DFT results

[r2SCAN+rVV10] AgInP2Se6 (P-31c): exothermicity of the O2 uptake reaction = 5.87 eV per molecule, first-step O2 uptake by mass = 12.7 %
[r2SCAN+rVV10] Bi2CdSe4 (C2/m) (remark: the crystal is unstable): exothermicity of the O2 uptake reaction = 3.42 eV per molecule
[r2SCAN] CaMgSn (Pnma): exothermicity of the O2 uptake reaction = 10.99 eV per molecule, first-step O2 uptake by mass = 8.7 %
[r2SCAN] BaSmCuS3 (Cmcm): exothermicity of the O2 uptake reaction = 4.84 eV per molecule, first-step O2 uptake by mass = 14.3 %
[r2SCAN+rVV10] RbTl2Bi3Te6 (P-3m1): exothermicity of the O2 uptake reaction = 3.72 eV per molecule, first-step O2 uptake by mass = 1.5 %
[r2SCAN+rVV10] Rb6As2Te7 (P-1) (remark: the crystal is unstable): exothermicity of the O2 uptake reaction = 5.18 eV per molecule
[r2SCAN] CsSmTe3Zn (Cmcm): exothermicity of the O2 uptake reaction = 7.11 eV per molecule, first-step O2 uptake by mass = 2.2 %
[r2SCAN+rVV10] Tl3AsS3 (R3m): exothermicity of the O2 uptake reaction = 4.20 eV per molecule, first-step O2 uptake by mass = 8.2 %